CrMnRuSi in I-4m2, Mössbauer hyperfine parameters of 99Ru / r²SCAN / δ(Ru) relative to metallic Ru -0.22 mm/s / quadrupole coupling eQV_zz at the Ru site -0.19 mm/s / main component Vzz of the EFG tensor at Ru -2.45 ×10²¹ V/m² / (Vxx − Vyy)/Vzz at the Ru site 0.00